BaIrGa2 [Cmmm] by LDA -> N(E) within ~0.2 eV of E_F 0.636 states/eV per atom
TaNbIr6 intermetallic [P-6m2] by TPSS -> N(E) within ~0.2 eV of E_F 0.346 states/eV per atom
Zr2NiGeSi [C2/m], +2.4% biaxial strain in the (001) plane by PBEsol -> N(E) within ~0.2 eV of E_F 0.537 states/eV per atom, E_strain 15.20 meV per atom, avg. in-plane stress (+ = tension) 6.299 GPa
TiWMoCo intermetallic [Imm2], +0.5% uniaxial strain along [010] by r2SCAN -> N(E) within ~0.2 eV of E_F 0.716 states/eV per atom, ⟨v_F⟩ 4.170 10⁵ m/s, electron spin polarization in an energy window around E_F 22.25 %, maximum spin magnetic moment on a single atom 1.516 μB
Co4PtPd4 intermetallic [I4/mmm] by PBEsol -> N(E) within ~0.2 eV of E_F 0.852 states/eV per atom, electron spin polarization in an energy window around E_F -52.38 %, maximum spin magnetic moment on a single atom 1.878 μB
zirconium molybdenum antimonide Zr2MoSb [P4/mmm] by BLYP -> N(E) within ~0.2 eV of E_F 0.666 states/eV per atom, ⟨v_F⟩ 4.247 10⁵ m/s
L21 UNi2In, +1.2% biaxial strain in the (001) plane by HISS -> N(E) within ~0.2 eV of E_F 0.723 states/eV per atom, ⟨v_F⟩ 3.799 10⁵ m/s, E_strain 3.126 meV per atom, avg. in-plane stress (+ = tension) 2.477 GPa
ruthenium iridium silicide RuIr4Si5 [Cmmm] by LDA (VWN) -> N(E) within ~0.2 eV of E_F 0.343 states/eV per atom
BeHg3STe3 [R3m] by r2SCAN -> N(E) within ~0.2 eV of E_F 0.044 states/eV per atom
Ru2CoPt4Cu intermetallic [P4/mmm] by LDA -> N(E) within ~0.2 eV of E_F 1.365 states/eV per atom, electron spin polarization in an energy window around E_F -8.98 %, maximum spin magnetic moment on a single atom 1.723 μB
Y4Co4Ga intermetallic [C2/m] by HSE06 (remark: doubtful: it relaxed to a cell whose proportions differ from the given one's by over 8%) -> N(E) within ~0.2 eV of E_F 0.400 states/eV per atom
MgCd3S2Se2 [R-3m] by LDA -> N(E) within ~0.2 eV of E_F 0.103 states/eV per atom